Simulation summary

At the HSE level, spinel O4Sc2Zn shows an atomic volume of 11.9 Å³ per atom. At the r²SCAN level, the (100) surface of Cu3WO6 (space group Pa-3) shows a surface energy γ of 0.60 J/m2. At the r²SCAN level, KTi3Mo10S26 (space group P-6) shows a formation enthalpy of -1.06 eV/atom. According to HSE, Al3O12Pr3V2 (space group Ia-3d) (remark: 4f levels left out) has a computed band gap E_g of 3.20 eV. According to DD-RSH-CAM, as a correction to r2SCAN+rVV10, the (010) face of K2S (potassium sulfide) (space group Pnma) (atoms: as cut) has a depth of the valence band maximum below the vacuum level from DD-RSH-CAM of 5.50 eV and an EA (DD-RSH-CAM) of 0.76 eV. According to r²SCAN, K2YF5 (potassium yttrium pentafluoride) (space group Cmcm) has a magnetic moment per atom of 0.00 μB/atom. According to r2SCAN+rVV10, InOCl (indium oxychloride) (space group Pmmn) has an atomic volume of 19.4 Å³ per atom. According to r²SCAN, the (100) face of AlPt5Zr (space group C2/m) has a surface energy γ of 2.00 J/m2. According to HSE, C3N6Tl2 (space group R-3c) has a formation enthalpy of 0.51 eV/atom. According to r²SCAN, Lu2S3 (lutetium sulfide) (space group Ia-3) has a shear modulus G of 32 GPa and a Young's modulus of 84 GPa. According to r²SCAN, V2S (space group P4/nmm) has a bulk elastic modulus of 65 GPa. According to r²SCAN, HfN5OTaTh2 (space group Pc) has a computed band gap E_g of 1.94 eV. At the r²SCAN level, Au2Cu (space group I4/mmm) shows a computed band gap E_g of 0.00 eV. At the RPBE level, the (010) face of Co3GaSb2Ta3 (space group Imm2) (slab: large) shows a DFT-RPBE adsorption energy E_ads of H of -0.98 eV, a DFT-RPBE adsorption energy E_ads of N of -1.27 eV and a RPBE adsorption energy difference E_ads(H) − E_ads(N) of 0.29 eV. At the r2SCAN+rVV10 level, Ba6KO18Ru4Ti (space group P-3m1) (remark: the magnetic order is undecided) shows a magnetic moment per atom of 0.00 μB/atom. According to r²SCAN, the (103) face of BeGe4Sb2Ti3 (space group P4/nmm) has a workfunction of 4.59 eV.